Simulation summary

With rev-vdW-DF2//r²SCAN+rVV10, we obtain for the etch step (*Si)3SiF + H2O(g) → (*Si)2SiF(OH) + *SiH (H2O breaking the Si-Si back bond) on F-terminated Si(111) (one F per surface Si atom) (A_cell = 1.15 nm²) (remark: not checked against measurements) a binding energy of the reactant to the surface (negative if bound) of -0.22 eV and a ΔE_rxn from isolated reactants to product of -0.23 eV.
Calculations on the etch step (*O)2SiF2 + HCl(g) → (*O)SiClF2 + *OH (HCl breaking the Si-O back bond) on α-quartz SiO2(0001) with 9.7 F per nm² (1.44 nm² cell) with HSE06-D3(BJ)//r²SCAN+rVV10 (remark: not checked against measurements) yield a binding energy of the reactant to the surface (negative if bound) of -0.20 eV, a ΔE_rxn from isolated reactants to product of 0.60 eV and a reaction energy E_rxn of product formation at the best site located, referenced to infinitely separated reactants of 0.18 eV.